crystal & symmetry & theory & result \\
\hline
Ba1 Sr2 Zn4 & Immm & r2SCAN & C_abs/V of a small sphere in water (400–700 nm) 43 μm²/μm³; C_abs/V of a small sphere in water (700–1350 nm) 5.4 μm²/μm³ \\
Cl4 La3 Np1 O4 & P4mm & r²SCAN shifted to the HSE06 gap & real part of the refractive index at 589 nm with the electric field perpendicular to c 2.03; index of refraction for c-polarized light (589 nm) 1.97 \\